First-principles data

## MgAu2AgAl2 (P-3m1)
DFT (PBEsol) results
lowest optical phonon at the zone centre (negative if imaginary): 60.66 cm⁻¹

## Pt3Au2 (R-3m)
PET-OMat-S (machine-learned potential) results
lowest optical phonon at the zone centre (negative if imaginary): 26.83 cm⁻¹

## IrPdCuGa (F-43m)
DFT (PBEsol) results
lowest optical phonon at the zone centre (negative if imaginary): 147.5 cm⁻¹

## Hf2RuRh (P4/mmm)
vdW-DF3-opt2 results
lowest optical phonon at the zone centre (negative if imaginary): 84.14 cm⁻¹

## Au3Cu2 (I4/mmm)
MACE-MPA-0 (machine-learned potential) results
lowest optical phonon at the zone centre (negative if imaginary): 52.55 cm⁻¹

## Ni6GaAl5 (Cmmm)
MACE-MPA-0 (machine-learned potential) results
lowest optical phonon at the zone centre (negative if imaginary): 86.97 cm⁻¹

## Ba2GaSe (Cmcm)
PET-OMAD-S (machine-learned potential) results
lowest optical phonon at the zone centre (negative if imaginary): 23.59 cm⁻¹

## ScAlTa2O8 (Cmmm)
DFT (PBEsol) results
lowest optical phonon at the zone centre (negative if imaginary): 23.87 cm⁻¹

## Ag5Al6 (C2/m)
EAM (force field) results
lowest optical phonon at the zone centre (negative if imaginary): 50.59 cm⁻¹

## Rh3Ni (Pmmm)
PET-OMat-S (machine-learned potential) results
lowest optical phonon at the zone centre (negative if imaginary): 121.5 cm⁻¹

## Ti3GaC (P4/mbm)
PET-OMAD-S (machine-learned potential) results
remark: doubtful
lowest optical phonon at the zone centre (negative if imaginary): 49.38 cm⁻¹

## NaAuI3 (C2/m)
PET-MAD-S 1.6+D3(BJ) (machine-learned potential) results
lowest optical phonon at the zone centre (negative if imaginary): 21.94 cm⁻¹